formula; symmetry; theory; remark; result
TaGe; P213; the RPA on formation and cohesion (on r²SCAN's orbitals); -; "formation energy by the RPA -0.35 eV per atom; cohesive energy by the RPA 6.32 eV per atom"
BiCo2O6; P42/mnm; the RPA on formation and cohesion (on r²SCAN's orbitals); from ferromagnetic hcp Co; formation energy by the RPA -0.88 eV per atom
Hf3N; R-3c; the RPA on formation and cohesion (on r²SCAN's orbitals); -; "formation energy by the RPA -0.93 eV per atom; cohesive energy by the RPA 6.88 eV per atom"
IrGe4; P3121; the RPA on formation and cohesion (on r²SCAN's orbitals); -; "formation energy by the RPA -0.11 eV per atom; cohesive energy by the RPA 4.65 eV per atom"
NaLi2In6; Immm; the RPA on formation and cohesion (on r²SCAN's orbitals); from fcc In; formation energy by the RPA -0.17 eV per atom
SrHfSb2; R-3m; the RPA on formation and cohesion (on r²SCAN's orbitals); -; "formation energy by the RPA -0.86 eV per atom; cohesive energy by the RPA 4.20 eV per atom"
scheelite-type YVO4; I41/a; the RPA on formation and cohesion (on r²SCAN's orbitals); -; formation energy by the RPA -3.15 eV per atom
L10 FePd; -; the RPA on formation and cohesion (on r²SCAN's orbitals); -; "formation energy by the RPA -0.18 eV per atom; cohesive energy by the RPA 4.07 eV per atom"